Computed values

| formula | case | theory | remark | Zn 2p core-level shift (CLS) from the mean Zn binding energy in the pristine film [eV] |
|---|---|---|---|---|
| amorphous InGaZnO4 (cooled at 3 K/ps) | Zn atom (neighbours O at 1.93, 1.97, 2.09 and 2.19 Å; H at 1.82 Å; nearest metal In at 2.95 Å; 1.82 Å from the defect) at interstitial H (charge -1; as H on metal; nearest metals Zn at 1.8 Å, In at 2.0 Å, In at 2.4 Å, Ga at 2.7 Å and Ga at 2.7 Å) | r2SCAN ΔSCF | not checked against measurements; a learned potential made the glass; usually not the lowest form at this charge; without the cell's charged background, about 0.2 eV higher per unit of positive charge | -0.25 |